Calculated properties

With EAM (force field), we obtain for Mo3TaTi2 (P4mm, No. 99) an elastic constant C44 of 99.91 GPa, a νH of 0.307, a speed of sound (longitudinal, polycrystalline) of 5.625 km s⁻¹, a transverse elastic wave velocity in the polycrystal of 2.967 km s⁻¹ and an elastic-constant Debye temperature TD of 388.1 K. With LDA, we obtain for B4CaNb (P6/mmm, No. 191) an average DOS within approximately ±0.2 eV of the Fermi level of 0.316 states/eV per atom. Calculations on the (100) surface of RuCu5 (C2/m) (15.4 Å film) with PBEsol yield an average DOS within approximately ±0.2 eV of the Fermi level of 0.559 states/eV per atom. Calculations on GeNbNi (I4/mmm, No. 139) with r²SCAN-L (remark: doubtful: it includes the strain energy of another functional's geometry) yield a heat of formation of -0.42 eV per atom. Calculations on a neutral Cs(i) center in CsO8S2V (P-3, No. 147) (supercell of 36 atoms) with r2SCAN yield a net spin magnetic moment per cell of 7 μ_B and a largest atomic spin magnetic moment of 2.138 μ_B. Calculations on a two-dimensional crystal of HfS4Zr (C2/m, No. 12) (N = 2 layers) with r²SCAN+D3(BJ) yield an ionization potential (IP) of 6.73 eV. With PBEsol, we obtain for the (110) surface of SrMg2Y (P4/mmm) (8.4 Å film) an E_vac − EF of 3.15 eV. Calculations on Fe2Se4Sr (I4/m, No. 87) with TM yield an average DOS within approximately ±0.4 eV of the Fermi level of 0.478 states/eV per atom, a spin polarisation of the electronic states near the Fermi level of 76.69 % and a largest atomic spin magnetic moment of 2.653 μ_B. With r²SCAN+SOC, we obtain for Au3Sb2 (Pbam, No. 55) (remark: doubtful) an average DOS within approximately ±0.2 eV of the Fermi level of 0.342 states/eV per atom. With HSE06, we obtain for a neutral He(i) center in TlSe-type GaInSe2 (32-site supercell, all Δμ = 0 relative to the elemental phases) (remark: doubtful: it includes the strain energy of another functional's geometry) a formation energy of 0.81 eV. Calculations on the MgTe2Zn (110) surface (I-42d, No. 122) (11.1 Å thick) with PBEsol yield an ionization potential (IP) of 5.49 eV. With HSEsol, we obtain for Ni6Si4Ti (P-6m2, No. 187) a calculated Eg of 0.00 eV. With r2SCAN, we obtain for the AgAlZr (10-10) surface (P-62m, No. 189) (5.9 Å thick) a mean nearest-neighbor separation of 2.658 Å, a slab thickness between the outermost nuclei of 4.153 Å and a shortest nearest-neighbor distance of 2.587 Å. Calculations on a neutral N vacancy (site 3 of 3) in Hf2Zr3C2N3 (Cm) (30-atom cell) with r2SCAN yield a mean radial shift ⟨Δr⟩ of the defect's first neighbours (negative if inward) of 0.063 Å and a largest atomic shift in the host crystal of 0.093 Å. With r2SCAN, we obtain for a neutral Sc(Al) center in Al2RuSc3 (P4/mmm, No. 123) (24-site supercell, all Δμ = 0 relative to the elemental phases) a formation energy of 1.63 eV. With HSE06, we obtain for Br4ClInK4 (I4/m, No. 87) a ΔE_mix vs. I4/m K4InBr5 and I4/m K4InCl5 of 4.253 meV atom⁻¹. With PBEsol+SOC, we obtain for the Cu2PdTi2Zn2 (10-11) surface (R-3m, No. 166) (3.6 Å thick) an average DOS within approximately ±0.2 eV of the Fermi level of 0.972 states/eV per atom, a largest atomic spin magnetic moment of 0.470 μ_B and a highest atom-resolved orbital moment mL in absolute value of 0.008 μ_B. Calculations on a neutral V(Ga) center (next to 4 Ga, 2 Hf and 6 Ti) in Ga6HfTi5 (Immm, No. 71) (supercell of 36 atoms) with HSE06 yield an average DOS within approximately ±0.4 eV of the Fermi level of 0.495 states/eV per atom. With HSE06, we obtain for Sb substituting for In in zinc-blende InP (F-43m) (1 in 16) (remark: doubtful) a calculated widest gap in the density of states around EF of 0.650 eV. When undoped InP (sphalerite, F-43m) is measured, the band gap is 1.3 eV. With LDA, we obtain for the (010) surface of monoclinic Cu2SiS3 (Cc) (16.6 Å film) (remark: doubtful: it includes the strain energy of another functional's geometry) a surface energy γ of 0.65 J/m^2. With SOGGA, we obtain for a neutral Fe vacancy in LuFe4Cu3O12 (Im-3) (40-atom cell, from the pure elements) (remark: doubtful: it includes the strain energy of another functional's geometry) a formation energy of 3.66 eV. With PBEsol, we obtain for the SeTeTlY (11-20) surface (P-6m2, No. 187) (6.3 Å thick) a CBM depth below vacuum of 3.33 eV. Calculations on a W(Ti) center (next to 8 Ga and 4 Ti) in Ga5Ti3 (Pmmm, No. 47) (1 in every 12 substituted) with PBEsol yield an average DOS within approximately ±0.4 eV of the Fermi level of 0.472 states/eV per atom. Calculations on a Se(S) center in a sheet of HfS2 (hafnium disulfide) (1 in every 24 substituted) with r2SCAN yield a CBM depth below vacuum of 5.04 eV.